We ran transition-state theory on rev-vdW-DF2//r²SCAN+rVV10 on the etch step (*N)2(*NH)Si(NH2) + HF(g) + HF(g) → (*N)2(*NH)SiF + HF(g) + NH3(g) (HF replacing NH2, with a second HF as the proton's relay) on Si3N4(0001) (β phase) covered by NH2 at 6.0 per nm² and NH at 6.0 per nm² (1.50 nm² surface cell) (remark: r2SCAN+rVV10 missed its lab check on barriers; a higher saddle may lie on the way; the saddle covers only a later part of the step) and found that its common logarithm of the elementary-step rate constant in s⁻¹ at 25 °C, referenced to the adsorbed state is -7.4, its common logarithm of the elementary-step rate constant in s⁻¹ at 250 °C, referenced to the adsorbed state is 1.3 and its common logarithm of the elementary-step rate constant in s⁻¹ at 600 °C, referenced to the adsorbed state is 5.9.
We ran transition-state theory on RPBE//r²SCAN+rVV10 on the etch step *RuO3 + *F → RuO3F(g) (the Ru is an adatom, and takes F from the terrace) on Ru(10-10) with 4.4 F per nm² on its terrace (0.92 nm² cell) (remark: not checked against measurements; its electronic state is in doubt; r2SCAN+rVV10's magnetism here may be an artefact; the products lie above the transition state; the saddle may be that of another motion) and found that its log10 of the rate constant for crossing the barrier (in s⁻¹) at 25 °C is 10.6, its log10 of the rate constant for crossing the barrier (in s⁻¹) at 250 °C is 11.5 and its log10 of the rate constant for crossing the barrier (in s⁻¹) at 600 °C is 12.0.
When the etch step (*Si)(*SiH)2SiH + H2O(g) + NH3(g) → (*Si)(*SiH)2Si(OH) + H2(g) + NH3(g) (H2O replacing H, with NH3 as the proton's relay) on H/Si(110) at a coverage of one H on every top-layer Si atom (1.25 nm² surface cell) is calculated with transition-state theory on HSE06-D3(BJ)//r²SCAN+rVV10 (remark: r2SCAN+rVV10 missed its lab check on barriers), the decadic logarithm of the barrier-crossing rate constant in s⁻¹ from the adsorbed state at 25 °C is -7.1, the decadic logarithm of the barrier-crossing rate constant in s⁻¹ from the adsorbed state at 250 °C is 0.1 and the decadic logarithm of the barrier-crossing rate constant in s⁻¹ from the adsorbed state at 600 °C is 3.8.
We ran transition-state theory on HSE06-D3(BJ)//r²SCAN+rVV10 on the reaction O-Si(NCO)3* + H2O → O-Si(NCO)2(OH)* + HNCO (co-reactant's ligand exchange; following O-H* + Si(NCO)4 → O-Si(NCO)3* + HNCO; the grafted Si is bonded to one O of the surface) on OH-covered a-SiO2 with 4.1 OH sites per nm² (1.45 nm² supercell) (remark: r2SCAN+rVV10 missed its lab check on barriers; a higher saddle may lie on the way; one patch of a glass that a learned potential made) and found that its decadic logarithm of the unimolecular rate constant (s⁻¹) for reaction of the adsorbed complex at 300 °C is 4.0 and its decadic logarithm of the unimolecular rate constant (s⁻¹) for reaction of the adsorbed complex at 400 °C is 4.9.
When the reaction SiH2CH3* + H* → SiH2* + CH4(g) (elimination from an adsorbed fragment; the group's CH3 leaves with the other site's H) at two bonded surface atoms (Ge-SiH2CH3 and Ge-H) on Ge(110) surface with its remaining dangling bonds terminated by H (1.36 nm² surface cell) is calculated with transition-state theory on HSE06-D3(BJ)//r²SCAN+rVV10 (remark: not checked against measurements), the log10 of the rate constant in s⁻¹ from the start of the path at 300 °C is -8.9, the log10 of the rate constant in s⁻¹ from the start of the path at 400 °C is -5.6 and the log10 of the rate constant in s⁻¹ from the start of the path at 500 °C is -3.1.
When the reaction CH3* → CH2* + H* (decomposition of an adsorbed fragment; the group's H moves to a surface P atom that is three or more bonds from its site, and its C atom bonds to a surface Ga atom that is two bonds from its site) at two bonded surface atoms (Ga-CH3 and P-H) on otherwise clean GaP(110) (1.25 nm² cell) is calculated with transition-state theory on r²SCAN+rVV10 (remark: this method missed its lab check on barriers), the log₁₀(k/s⁻¹) for barrier crossing at 400 °C is -9.2, the log₁₀(k/s⁻¹) for barrier crossing at 550 °C is -5.3 and the log₁₀(k/s⁻¹) for barrier crossing at 700 °C is -2.6.
When the reaction H* + H* → H2(g) (recombinative desorption) at the two atoms of the upper terrace's last dimer (Si-H and Ge-H) on hydrogen-passivated silicon (001) 2×1 surface having SB steps with rebonded edge atoms (4.73 nm² surface cell) is calculated with transition-state theory on rev-vdW-DF2//r²SCAN+rVV10 (remark: r2SCAN+rVV10 missed its lab check on barriers), the log10 of the rate constant in s⁻¹ at 400 °C is -0.9, the log10 of the rate constant in s⁻¹ at 600 °C is 2.5, the log10 of the rate constant in s⁻¹ at 800 °C is 4.5 and the log10 of the rate constant in s⁻¹ at 1000 °C is 6.0.
We ran transition-state theory on HSE06-D3(BJ)//r²SCAN+rVV10 on the reaction OH* → O* + H* (decomposition of an adsorbed fragment; the group's H moves to a surface N atom that is three or more bonds from its site, and its O atom bonds to a surface Al atom that is two bonds from its site) at two bonded surface atoms (Al-OH and N-H) on otherwise clean AlN(10-10) surface (1.23 nm² supercell) (remark: r2SCAN+rVV10 missed its lab check on barriers) and found that its log₁₀(k/s⁻¹) for barrier crossing at 1100 °C is 7.6, its log₁₀(k/s⁻¹) for barrier crossing at 1350 °C is 8.3 and its log₁₀(k/s⁻¹) for barrier crossing at 1600 °C is 8.8.